DFT results

When Mo_Zn in LiNbO3-type TiZnO3 (on 1 of 8 sublattice sites) is calculated with PBEsol, the net μ_spin per cell is 2 μ_B.
When GeP (R-3m, #166) is calculated with r2SCAN+D3(BJ), the average DOS within approximately ±0.2 eV of the Fermi level is 0.033 states/eV per atom.
We ran PET-OMAD-S (machine-learned potential) on YPt2GaSi (P4/nmm) and found that its formation enthalpy is -1.08 eV per atom.
When Al_Zn (site 2 of 2) in Zn4Rh5Mg (P4/mmm, #123) (on 1 of 16 sublattice sites) is calculated with PBEsol, the ΔE_sub is -1.72 eV.
When Sr_La (7-fold site) in Pb4Ni3La4 (R3, #146) (on 1 of 12 sublattice sites) is calculated with HSE06, the ΔE_sub is 0.52 eV.
When Al2Ag2Y(110) (P4/nmm, #129) (d_slab = 8.5 Å) is calculated with HSE06, the WF is 4.12 eV.
When O_N (next to 1 Hf and 5 Ti) in Ti5HfN4 (P-1, #2) (on 1 of 12 sublattice sites) is calculated with r²SCAN, the ΔE_sub is -1.21 eV.
When WTa2(11-20) (P-3m1, #164) (d_slab = 9.1 Å) is calculated with PBEsol, the average DOS within approximately ±0.2 eV of the Fermi level is 0.962 states/eV per atom.